Calculated properties

[DFT (PBEsol)] PdNiSi4 (space group R-3m), neutral Si vacancy (10-fold site), 24-atom cell, from the pure elements: E_f = 0.69 eV
[DFT (PBEsol)] alpha-germanium nitride, neutral Liᵢ, 28-atom cell, Ge-rich (remark: doubtful: it includes the strain energy of another functional's geometry): E_f = -0.02 eV
[DFT (PBE)] hexagonal C1 O1 Sc2 (space group P6̄m2), neutral Liᵢ, 32-atom cell, from the pure elements: E_f = 0.52 eV
[DFT (PBE)] orthorhombic Pd1 Pt3 Si2 (space group C222), neutral V_Pt (site 3 of 3), 24-atom cell, from the pure elements: E_f = 1.94 eV
[DFT (PBEsol)] rhombohedral C1 Ge3 Si4 (space group R3m), neutral Ge_Si (site 3 of 4), 32-atom cell, from the pure elements: E_f = 0.38 eV
[SevenNet-0 (machine-learned potential)] hcp hafnium (space group P6₃/mmc), neutral Nᵢ, 36-atom cell, from the pure elements: E_f = -3.74 eV
[DFT (PBEsol)] hexagonal silica (space group P6₃22), neutral V_O (site 1 of 2), 36-atom cell, Si-rich (remark: doubtful: it includes the strain energy of another functional's geometry): E_f = 0.94 eV
[AM05] trigonal As2 B3 Sb1 (space group P3m1), neutral Sb_As (site 1 of 2), 24-atom cell, from the pure elements (remark: doubtful: it includes the strain energy of another functional's geometry): E_f = 1.02 eV
[PET-OMAD-S (machine-learned potential)] trigonal Ge3 Si2 Sn1 (space group P3m1), neutral Liᵢ, 24-atom cell, from the pure elements: E_f = -0.19 eV
[vdW-DF-cx] tetragonal Hf1 O8 Si2 Zr1 (space group I4̄m2), neutral Oᵢ, 36-atom cell, from the pure elements (remark: doubtful: it includes the strain energy of another functional's geometry): E_f = 1.99 eV
[vdW-DF-C09] trigonal Be1 Cd1 S4 Zn2 (space group P3m1), neutral Sᵢ, 32-atom cell, from the pure elements (remark: doubtful: it includes the strain energy of another functional's geometry): E_f = 1.07 eV
[MACE-MPA-0 (machine-learned potential)] Ge2N2O (space group Cmc21), neutral O vacancy, 30-atom cell, from the pure elements: E_f = 3.65 eV